crystal & space group & case & measured & functional & remark & result \\
\hline
trigonal Ac$_{2}$NOCl & #156 & bromine-for-chlorine substitution, 1 of 9 replaced & - & DD-r²SCANH & - & theoretical largest energy gap near the Fermi level 3.490 eV; theoretical energy separation between the highest filled and lowest empty states 3.490 eV \\
tetragonal barium strontium magnesium oxide Ba$_{2}$SrMgO & #123 & potassium-for-barium substitution, 1 of 12 replaced & - & DFT-r2SCAN & - & substitutional energy 0.68 eV \\
tetragonal strontium manganese palladium arsenide SrMnPdAs$_{2}$ & #119 & (100) facet, 6.2 Å thick film & - & HSEsol & - & theoretical band gap 0.00 eV \\
monoclinic tantalum diarsenide & #12 & (010) facet, 8.4 Å thick film & - & DFT-PBEsol & - & γ$_{surf}$ 1.90 J m⁻² \\
monoclinic intermetallic Co$_{3}$Cu$_{2}$ & #8 & platinum-for-copper substitution (next to 10 Co and 2 Cu), 1 of 12 replaced & - & DFT-r2SCAN & - & near-Fermi-level density of states (DOS, window half-width ≈ 0.4 eV) 0.758 states/eV per atom; spin polarization ratio near the Fermi energy -64.32 %; net spin magnetisation per cell 34.01 μB; maximum site-projected spin moment 1.983 μB \\
Sc2Se3 & P-3m1 & - & Sc2Se3 (Fddd): band gap = 2.13 eV & DFT (LDA) & - & theoretical direct gap E$_{g}$,dir 1.804 eV \\
trigonal Zn$_{3}$S$_{2}$Se & #157 & (10$\bar{1}$0) facet, 17.3 Å thick film & - & DFT (LDA) & - & electron affinity 4.07 eV \\
tetragonal intermetallic Ti$_{4}$AuAg & #123 & neutral vacant titanium site (next to 4 Au and 8 Ti), relative to the pure elements, supercell of 24 atoms & - & DFT-PBEsol & - & energy of formation 2.77 eV \\
tetragonal intermetallic Au$_{4}$Cu$_{4}$Sn & #87 & (001) facet, 8.7 Å thick film & - & vdW-DF2 & - & theoretical band gap 0.00 eV \\
tetragonal intermetallic NbRu$_{2}$RhAl$_{2}$ & #99 & (110) facet, 6.5 Å thick film & - & GAM & - & near-Fermi-level density of states (DOS, window half-width ≈ 0.2 eV) 0.738 states/eV per atom \\
Ti2MnIr2NiAl2 & P-4m2 & Pt substituting for Ni, 1 in 4 & - & DFT-r2SCAN & - & a-axis lattice constant 4.220 angstrom; c-axis lattice parameter 6.067 angstrom; mean dopant–neighbour distance over the 8 closest atoms 2.657 angstrom; per-atom volume change ΔV/V$_{0}$ 1.033 % \\
rhombohedral Hg$_{2}$Zn$_{3}$Se$_{3}$Te$_{2}$ & #160 & (11$\bar{2}$0) facet, 4.2 Å thick film & - & DFT-PBEsol & - & ionization energy 5.47 eV \\
cubic iron germanide Fe$_{13}$Ge$_{3}$ & #221 & - & a = 5.763 Å & DFT-r2SCAN & - & a-axis lattice constant 5.769 angstrom; crystallographic density D$_{x}$ 8.165 g/cm3; mean nearest-neighbour distance 2.475 angstrom; mean Ge–neighbor distance (8 nearest neighbors) 2.513 angstrom \\
trigonal CaMg$_{2}$AsBi & #156 & germanium-for-bismuth substitution, 1 of 9 replaced & - & DFT-r2SCAN & - & theoretical largest energy gap near the Fermi level 1.095 eV; theoretical energy separation between the highest filled and lowest empty states 0.000 eV \\
orthorhombic ZnCd$_{7}$S$_{2}$Se$_{4}$Te$_{2}$ & #44 & - & - & MACE-MPA-0 (machine-learned potential) & - & G$_{H}$ 14.19 GPa; Young's modulus (Voigt–Reuss–Hill average) 38.03 GPa; highest Γ-point phonon frequency of the simulation cell 220.4 cm^-1; enthalpy of mixing ΔH$_{mix}$ from the Amm2 end members Cd$_{4}$SSe$_{2}$Te and Zn$_{4}$SSe$_{2}$Te 21.51 meV atom⁻¹; Voigt-Reuss-Hill Poisson ratio ν$_{VRH}$ 0.340; speed of sound (longitudinal, polycrystalline) 3.368 km/s \\
monoclinic intermetallic Ti$_{2}$Pd$_{3}$ & #12 & aluminum-for-palladium substitution (next to 7 Pd and 5 Ti), 1 of 18 replaced & - & DFT-PBEsol & - & near-Fermi-level density of states (DOS, window half-width ≈ 0.4 eV) 0.966 states/eV per atom \\
monoclinic Hf$_{2}$Zr$_{3}$Se$_{7}$Te$_{3}$ & #8 & - & - & r²SCAN+D3(BJ) & - & E$_{f}$ -1.40 eV per atom \\
trigonal magnesium manganese oxide MgMn$_{2}$O$_{8}$ & #164 & two-dimensional structure, 1L & - & r²SCAN+rVV10 & - & average electron effective mass 5.17 m0 \\
tetragonal platinum tin phosphide Pt$_{5}$SnP & #123 & neutral vacant tin site, relative to the pure elements, supercell of 28 atoms & - & rev-vdW-DF2 & doubtful: it includes the strain energy of another functional's geometry & energy of formation 0.82 eV \\
Pb4CdS5 & Immm & (100) surface, 6.1 Å film & - & PET-MAD-S 1.6 (machine-learned potential) & - & γ$_{surf}$ 0.71 J m⁻² \\
tetragonal intermetallic Ba$_{4}$AgIn & #123 & (101) facet, 15.9 Å thick film & - & HISS & doubtful: it includes the strain energy of another functional's geometry & γ$_{surf}$ 0.47 J m⁻² \\
Ba2OsH6 & Fm-3m & (111) surface, 13.8 Å film & - & DFT-r2SCAN & - & electron affinity 0.62 eV \\
BaRh4Sn6 & I-42m & - & - & PET-OMAD-S (machine-learned potential) & - & volume 21.4 Å³ per atom \\
Sr4BiTe3 & Pm-3m & neutral Te-on-Sr antisite (next to 2 Bi and 4 Te), 32-atom cell, from the pure elements & - & DFT-r2SCAN & - & energy of formation 3.89 eV \\
monoclinic Mo$_{2}$SSe$_{2}$Te & #8 & two-dimensional structure, 2-layer-thick film & - & HSE06+D3 & doubtful & electron affinity 4.09 eV \\
1T-TiSe2 & P-3m1 & Hf substituting for Ti, 11.1% Hf & - & r²SCAN+D3(BJ) & - & a-axis lattice constant 3.561 angstrom; c-axis lattice parameter 6.067 angstrom; mean dopant–neighbour distance over the 6 closest atoms 2.632 angstrom; per-atom volume change ΔV/V$_{0}$ 1.928 % \\
monoclinic intermetallic Ca$_{3}$PbAg$_{4}$Bi$_{4}$ & #8 & - & - & WC & - & near-Fermi-level density of states (DOS, window half-width ≈ 0.4 eV) 0.128 states/eV per atom \\
monoclinic PtSeTe & #11 & (010) facet, 5.9 Å thick film & - & DFT-r2SCAN & doubtful & near-Fermi-level density of states (DOS, window half-width ≈ 0.2 eV) 0.442 states/eV per atom \\
tetragonal intermetallic NiCu$_{2}$Al$_{3}$ & #123 & cobalt-for-copper substitution, 1 of 8 replaced & - & r²SCAN+rVV10 & - & near-Fermi-level density of states (DOS, window half-width ≈ 0.4 eV) 0.258 states/eV per atom \\
VNi5 & Cmmm & - & - & OFR2 & doubtful: it includes the strain energy of another functional's geometry & E$_{f}$ -0.17 eV per atom \\
In6AlP3As4 & Cm & - & - & BEEF-vdW & - & near-Fermi-level density of states (DOS, window half-width ≈ 0.4 eV) 0.451 states/eV per atom \\
orthorhombic calcium titanium oxide CaTi$_{2}$O$_{4}$ & #63 & cadmium-for-titanium substitution, 1 of 12 replaced & - & DFT (LDA) & doubtful: it includes the strain energy of another functional's geometry & substitutional energy 4.90 eV \\